Computed values

| formula | symmetry | system | method | result |
|---|---|---|---|---|
| Zn2GeTe4 | I-42m | +0.75% uniaxial strain along [100] | HSE06 hybrid DFT | lowest optical-branch frequency at the BZ center (negative for an imaginary mode) 55.53 cm^-1 |
| SrZn4Pd | P-6m2 | - | r2SCAN+SOC | DOS within ~0.4 eV of E$_{F}$ 0.469 states/eV per atom; mixing enthalpy with respect to P6/mmm SrZn$_{5}$ and P6/mmm SrPd$_{5}$ -113.4 meV/atom |